{"compound": "Hg2LiNaCl6", "space_group": "R-3", "method": "r²SCAN+rVV10", "effective mass of holes in the a–b plane [m₀]": 1.6, "c-axis hole mass mh,c [m₀]": 18}
{"compound": "MnLiGeO4", "space_group": "Imma", "method": "r²SCAN+U", "c-axis hole mass mh,c [m₀]": 1.3, "mh* (∥ b) [m₀]": 2.2, "mh* (∥ a) [m₀]": 4.7}
{"compound": "CH2N5Rb", "space_group": "Pnma", "method": "r²SCAN+rVV10", "mh* (∥ a) [m₀]": 8.5, "c-axis hole mass mh,c [m₀]": 15, "mh* (∥ b) [m₀]": 18}
{"compound": "NaAg2GaF6", "space_group": "P21/c", "method": "r2SCAN", "valence-band hole effective mass at an angle of 9° to a [m₀]": 13, "hole mass 9° off the ab-plane normal [m₀]": 32, "mh* (∥ b) [m₀]": 49}
{"compound": "Co4CdO8", "space_group": "C2/m", "method": "r²SCAN+U", "effective mass of holes at 13° to the bc-plane normal [m₀]": 1.6, "mh* (∥ b) [m₀]": 4.5, "mh at 13° to [001] [m₀]": 4.6}
{"compound": "Ag2V2O7", "space_group": "Fdd2", "method": "r2SCAN", "mh* (∥ b) [m₀]": 6.6, "c-axis hole mass mh,c [m₀]": 6.9, "mh* (∥ a) [m₀]": 23}
{"compound": "TaAuF6", "space_group": "R-3", "method": "r2SCAN", "effective mass of holes in the a–b plane [m₀]": 6.4, "c-axis hole mass mh,c [m₀]": 3.7}
{"compound": "WNpCsO6", "space_group": "Imma", "method": "r2SCAN", "c-axis hole mass mh,c [m₀]": 1.3, "mh* (∥ b) [m₀]": 2.5, "mh* (∥ a) [m₀]": 3.9}